Simulation summary

With a calculation of effective masses (r²SCAN on HSE06's structure, without spin-orbit coupling), we obtain for IrPS [P213] an average hole effective mass (r2SCAN) of 0.62 mₑ, a m*_DOS,e of 0.55 mₑ, a lightest principal electron mass of 0.57 mₑ, a largest principal value of the conduction-band effective mass tensor of 0.57 mₑ, an energy of the next band above the CBM at the same k-point, relative to the CBM of 1.03 eV and a density of states effective mass of holes m_dh of 3.20 mₑ. Calculations on paraelectric lithium metaniobate with a calculation of effective masses (r²SCAN on HSE06's structure, without spin-orbit coupling) yield an average hole effective mass (r2SCAN) of 2.79 mₑ, a m*_DOS,e of 2.50 mₑ, a lightest principal electron mass of 0.50 mₑ, a largest principal value of the conduction-band effective mass tensor of 0.75 mₑ, an energy of the next band above the CBM at the same k-point, relative to the CBM of 1.12 eV and a density of states effective mass of holes m_dh of 7.62 mₑ. Calculations on Al2CTe [I-42d] with a calculation of effective masses (r²SCAN on HSE06's structure, without spin-orbit coupling) yield an average hole effective mass (r2SCAN) of 0.77 mₑ, a m*_DOS,e of 0.32 mₑ, a lightest principal electron mass of 0.25 mₑ, a largest principal value of the conduction-band effective mass tensor of 0.54 mₑ, an energy of the next band above the CBM at the same k-point, relative to the CBM of 1.05 eV and a density of states effective mass of holes m_dh of 2.24 mₑ. With a calculation of effective masses (r²SCAN on HSE06's structure, without spin-orbit coupling), we obtain for Sr2BiSbO6 [P21/c] an average hole effective mass (r2SCAN) of 1.19 mₑ, a m*_DOS,e of 0.48 mₑ, a lightest principal electron mass of 0.40 mₑ, a largest principal value of the conduction-band effective mass tensor of 0.57 mₑ, an energy of the next band above the CBM at the same k-point, relative to the CBM of 0.10 eV and a density of states effective mass of holes m_dh of 2.51 mₑ.